DFT results

InGaTeS (R3m) by PBEsol+D3(BJ) (remark: doubtful: it includes the strain energy of another functional's geometry) -> energy of mixing from InGaS2 and InGaTe2 in the R3m structure 92.16 meV/atom
In2Ga2Te3S (R3m) by PBE+D3(BJ) (remark: doubtful: the cell and its end members may not have kept one structure) -> energy of mixing from InGaS2 and InGaTe2 in the R3m structure 58.73 meV/atom